- Cr4K3F12 (R-3, no. 148), element: Cr: r2SCAN+U+V average linear-response Hubbard U (r2SCAN) 6.45 eV, average metal–ligand intersite Hubbard V from linear response (r2SCAN) 1.70 eV
- Li2Fe(SO4)2 (P-3), element: Fe: r2SCAN+U+V average linear-response Hubbard U (r2SCAN) 7.12 eV, average metal–ligand intersite Hubbard V from linear response (r2SCAN) 1.22 eV
- Mn2CsF6 (Imma, no. 74), element: Mn: r2SCAN+U+V average linear-response Hubbard U (r2SCAN) 6.37 eV, average metal–ligand intersite Hubbard V from linear response (r2SCAN) 1.39 eV
- RbMnBr3 (rubidium manganese bromide) (Pm-3m, no. 221), element: Mn: r2SCAN+U+V average linear-response Hubbard U (r2SCAN) 4.77 eV, average metal–ligand intersite Hubbard V from linear response (r2SCAN) 0.25 eV
- MnLiBr3 (P6_322, no. 182), element: Mn: r2SCAN+U+V average linear-response Hubbard U (r2SCAN) 4.45 eV, average metal–ligand intersite Hubbard V from linear response (r2SCAN) 0.05 eV
- FeSO4 (I-4), element: Fe: r2SCAN+U+V average linear-response Hubbard U (r2SCAN) 7.36 eV, average metal–ligand intersite Hubbard V from linear response (r2SCAN) 1.49 eV
- MnCoS2 (R3m, no. 160), element: Co: r2SCAN+U+V average linear-response Hubbard U (r2SCAN) 5.96 eV, average metal–ligand intersite Hubbard V from linear response (r2SCAN) 0.34 eV
- MgFe3B8O16 (C2), element: Fe: r2SCAN+U+V average linear-response Hubbard U (r2SCAN) 6.28 eV, average metal–ligand intersite Hubbard V from linear response (r2SCAN) 0.73 eV